Calculations on Pb<sub>2</sub>CaF<sub>6</sub> in Immm, #71 with r²SCAN yield a mass density of 6.56 g cm⁻³, an E<sub>compound</sub> − E<sub>competing</sub> phases of 14 meV per atom and a cohesive energy per atom of 4.55 eV atom⁻¹.

With r²SCAN, we obtain for pyrite-type ZnSe<sub>2</sub> a mass density of 5.91 g cm⁻³, an E<sub>compound</sub> − E<sub>competing</sub> phases of 135 meV per atom and a cohesive energy per atom of 2.61 eV atom⁻¹.

Calculations on HgBiI<sub>5</sub> in P4/n, #85 with r²SCAN+rVV10 yield a m<sub>e</sub>* of 0.28 m₀.

Calculations on NbIrBa<sub>2</sub>O<sub>6</sub> in Fm-3m, #225 (gap: HSE06, wavelength: 589, thickness: 500) with r²SCAN+rVV10 with independent particles and HSE06's gap yield an IPA optical dielectric constant of 5.90.

Calculations on Li2HgGeTe4 in I-4 with r²SCAN with spin-orbit coupling yield a CBM spin splitting (r2SCAN) of 7 meV, a r²SCAN conduction-band-edge Rashba constant of 0.24 eV Å, a single-axis share of the spin texture at the conduction band minimum in r²SCAN of 88 %, an overall weight of one spin axis in the CB-edge spin texture with the r2SCAN meta-GGA of 50 % and a valley splitting energy at the top of the valence band with the r2SCAN meta-GGA of 0.000 meV.

With r²SCAN, we obtain for In<sub>3</sub>Sr in Pm-3m, #221 a ΔE<sub>f</sub> of -0.4 eV atom⁻¹.

Calculations on AlRhLiSi in F-43m, #216 with r²SCAN yield a volume of 13 Å^3/atom.

Calculations on AlCsTe<sub>2</sub> in I-42d, #122 with HSE06 yield a ΔE<sub>f</sub> of -0.9 eV atom⁻¹.

Calculations on Mo<sub>3</sub>BaSe<sub>3</sub> in P6<sub>3</sub>/m, #176 with r²SCAN+rVV10 yield a volume of 22 Å^3/atom.

Calculations on TiRuTe in F-43m with HSE06 yield a calculated E<sub>g</sub>^dir of 1.96 eV.

Calculations on CsCaTaO₄ in R3̄ (gap: HSE06, wavelength: 589, thickness: 500) with an independent-particle absorption spectrum (r²SCAN, shifted to HSE06's gap) yield an Abbe number of 45.0.

With r²SCAN, we obtain for RbBr<sub>2</sub>Cl in R3m, #160 a mass density of 3.52 g cm⁻³, an E<sub>compound</sub> − E<sub>competing</sub> phases of 29 meV per atom and a cohesive energy per atom of 2.30 eV atom⁻¹.

Calculations on Be<sub>4</sub>NiGe in F-43m, #216 with phonons alone in r²SCAN, at 300 K yield a r2SCAN electron mean free path at 300 K of 3.9 nm.

Calculations on SnFe<sub>7</sub>N<sub>2</sub> in I-42m, #121 with r²SCAN, from the Fermi surface yield a mean plasma frequency of 1.58 eV.

With HSE06, we obtain for IrKTe<sub>2</sub> in R-3m, #166 a calculated band gap E<sub>g</sub> of 1.6 eV.

Calculations on Ba<sub>2</sub>SrNbO<sub>6</sub>H in Cm, #8 with DD-r²SCANH with spin-orbit coupling yield a calculated band gap E<sub>g</sub> of 6.1 eV.